Simulation summary

formula	symmetry	system	functional	remark	result	measured
Al2SSe	P-6m2, hexagonal	-	MACE-MPA-0+D3(BJ) (machine-learned potential)	-	bulk modulus B_0 37 GPa	-
WC-type niobium nitride(11-20)	-	film thickness 4.4 Å	PBE	-	electron work function 3.8 eV	NbN (phase not stated): work function 3.92 eV
Al4RhRu3	Im-3m, cubic	neutral Al-on-Rh antisite defect, 32-atom simulation cell	vdW-DF-cx	doubtful	density of states within about 0.4 eV of the Fermi energy 0.637 states/eV per atom	-
SnAlCu3Ag3	Pm, monoclinic	Zn incorporated on the Cu sublattice (site 1 of 3), on 1 of 12 sublattice sites	PBE	-	density of states within about 0.4 eV of the Fermi energy 0.278 states/eV per atom	-
BiNbLi2O6	R3, rhombohedral	neutral Bi monovacancy, 40-atom supercell, elemental reference states	PBEsol	-	energy of formation 8.6 eV	-
Al6Cu2Ru	P-3m1, trigonal	Mn incorporated on the Cu sublattice, on 1 of 8 sublattice sites	PBEsol	-	lattice parameter a 4.051 Å; c lattice constant 10.19 Å; avg. dopant–NN distance (8 neighbors) 2.494 Å; volume change per atom 0.306 %	-
Ti3ZrS2O6	C2/m, monoclinic	-	PBE+U	doubtful: the cell and its end members may not have kept one structure	mixing energy relative to ZrTi3O8 and ZrTi3S8 in the Cmmm structure 176.5 meV per atom	-
SnNbS3Se	P3m1, trigonal	-	rev-vdW-DF2	-	density of states within about 0.4 eV of the Fermi energy 0.400 states/eV per atom	-
CuAu-ordered Ga2SbAs	-	-	PBE0	doubtful: it includes the strain energy of another functional's geometry	mixing energy relative to GaSb and GaAs in the F-43m structure 33.55 meV per atom	-
KSbS2(001)	C2/c, monoclinic	film thickness 14.8 Å	HSE06@PBE	-	IP 5.2 eV	-
Hf2SeS3	Cm, monoclinic	-	PBE+D3(BJ)	-	avg. distance from S to its 3 NNs 2.542 Å; avg. distance from Se to its 3 NNs 2.668 Å	-
Mo2W(001)	Fmmm, orthorhombic	film thickness 20.0 Å	LDA	-	electron work function 4.5 eV	-
NbTaLi2O6	R3, rhombohedral	Mo incorporated on the Ta sublattice, on 1 of 4 sublattice sites	PBE	doubtful	net spin magnetisation per cell 0.333 Bohr magnetons; max. atomic spin moment m_s 0.263 Bohr magnetons	-
cadmium chloride	R-3m, rhombohedral	2D sheet, 4L	r2SCAN+D3(BJ)	-	cleaving energy 0.2 J/m2	-
R-phase bismuth ferrite	-	neutral O monovacancy, 40-atom simulation cell	optB88-vdW	-	net spin magnetisation per cell 0.000 Bohr magnetons; max. atomic spin moment m_s 3.627 Bohr magnetons	-
AlCuCoTi(110)	P4mm, tetragonal	film thickness 7.9 Å	r2SCAN+rVV10	-	electron work function 4.4 eV	-
Bi2Sb2S3Te3	Cm, monoclinic	-	PET-OMAD-S+D3(BJ) (machine-learned potential)	-	E_f -0.3 eV atom⁻¹	-
CaPbS2	R-3m	Se substituting for S, 1 in 14	PBEsol	-	lattice parameter a 4.085 Å; c lattice constant 20.30 Å; avg. dopant–NN distance (6 neighbors) 2.956 Å; volume change per atom 0.837 %	-
ZnLi6O4	P42/nmc, tetragonal	Cu incorporated on the Zn sublattice, on 1 of 4 sublattice sites	PBE	-	calculated width of the largest electronic gap close to E_F 2.551 eV; calculated energy gap between occupied and unoccupied states 0.418 eV	-
YScN2	P3m1	neutral Li interstitial, 36-atom cell, from the pure elements	PBEsol	-	energy of formation 1.5 eV	-
WAu2S4	P-42m, tetragonal	2D sheet, number of layers: 1	HSE06@PBE	-	E_vac − E_CBM 3.6 eV	-
Sn5Li2(100)	P4/mbm, tetragonal	film thickness 15.3 Å	LDA	doubtful: it includes the strain energy of another functional's geometry	specific surface energy 0.6 J/m2	-
AlIn2Sb3(11-20)	P3m1, trigonal	film thickness 9.1 Å	HSE06@PBE	-	E_vac − E_CBM 3.7 eV	-
TaVF	Cm	-	PET-MAD-S 1.6 (machine-learned potential)	doubtful: it relaxed to a cell whose proportions differ from the given one's by over 8%	E_f -1.0 eV atom⁻¹	-